{"formula": "amorphous SiO2 with 4.1 OH per nm²", "case": "reaction O-[C4H12NSi]* + Ru(dmpd)2 → O-Ru(dmpd)* + [C4H12NSi]dmpd (Ru(dmpd)2 = bis(2,4-dimethylpentadienyl)ruthenium) at a full inhibitor layer of bis(dimethylamino)dimethylsilane (bound by SiMe2(NMe2)2 + H* → SiC4H12N* + C2H7N; 2.1 per nm²), 1.45 nm² cell, gas at 10 Pa", "xc": "transition-state theory on HSE06-D3(BJ)//r2SCAN+rVV10", "remark": "not checked against measurements; a higher saddle may lie on the way; a spectator ligand has slipped on or left its metal; one patch of a glass that a learned potential made; the slab has a lower form; with estimated vibrations", "log10 of the net rate per site in s⁻¹, ignoring competing reactions (150 °C)": -50.8, "log10 of the net rate per site in s⁻¹, ignoring competing reactions (250 °C)": -41.4, "log10 of the net rate per site in s⁻¹, ignoring competing reactions (350 °C)": -35.0}
{"formula": "clean Ru(0001)", "case": "reaction HfCp(NMe2)3 → C11H22HfN3* + H* (by C-H scission; HfCp(NMe2)3 = (cyclopentadienyl)tris(dimethylamido)hafnium) at a full inhibitor layer of (dimethylamino)trimethylsilane (bound by SiMe3(NMe2) → SiC5H14N* + ½ H2; 1.9 per nm²), less one molecule per cell,, 1.57 nm² cell, gas at 10 Pa", "xc": "transition-state theory on rev-vdW-DF2//r2SCAN+rVV10", "remark": "not checked against measurements; assumes that the H is carried off; with estimated vibrations", "log10 of the net rate per site in s⁻¹, ignoring competing reactions (150 °C)": 4.1, "log10 of the net rate per site in s⁻¹, ignoring competing reactions (250 °C)": 4.1, "log10 of the net rate per site in s⁻¹, ignoring competing reactions (350 °C)": 3.9}
{"formula": "clean Mo(110)", "case": "reaction MoCl5 → MoCl4* + Cl* at a full inhibitor layer of acetone (bound by acetone → C3H5O* + ½ H2; 4.6 per nm²), less one molecule per cell,, 1.54 nm² cell, gas at 10 Pa", "xc": "transition-state theory on r2SCAN+rVV10", "remark": "not checked against measurements; from a constrained structure, not a true saddle; other bonds change too; the inhibitors move aside, over an unknown barrier; the product can fall back, so it assumes a further step that takes 1 s; with estimated vibrations", "log10 of the net rate per site in s⁻¹, ignoring competing reactions (250 °C)": -5.0, "log10 of the net rate per site in s⁻¹, ignoring competing reactions (400 °C)": -3.9, "log10 of the net rate per site in s⁻¹, ignoring competing reactions (550 °C)": -3.2}
{"formula": "non-crystalline Si3N4 with 4.3 surface NH2 and 4.3 surface NH per square nanometer", "case": "reaction N-H* + WCl5 → N-WCl4* + HCl at a full inhibitor layer of acetic acid (bound by AcOH + NH2* → C2H3O2* + NH3; 4.3 per nm²), less one molecule per cell,, 1.16 nm² cell, gas at 10 Pa", "xc": "transition-state theory on HSE06-D3(BJ)//r2SCAN+rVV10", "remark": "not checked against measurements; an unconfirmed saddle; its edge-sharing tetrahedra may be unusually reactive; one patch of a glass that a learned potential made; the slab has a lower form; with estimated vibrations", "log10 of the net rate per site in s⁻¹, ignoring competing reactions (250 °C)": -1.2, "log10 of the net rate per site in s⁻¹, ignoring competing reactions (400 °C)": -1.2, "log10 of the net rate per site in s⁻¹, ignoring competing reactions (550 °C)": -1.2}